Simulation summary

Crystal	Functional	Remark	Result
Bi(0001) on TiO2(101) (rutile structure)	r2SCAN+rVV10 with HSE06 band edges	-	n-type Schottky barrier height 0.48 eV
P6/mmm YSi2(11-20) on Fm-3m HgF2(111)	r2SCAN+rVV10	this method failed a lab check: work of separation	W_sep 1.93 J/m^2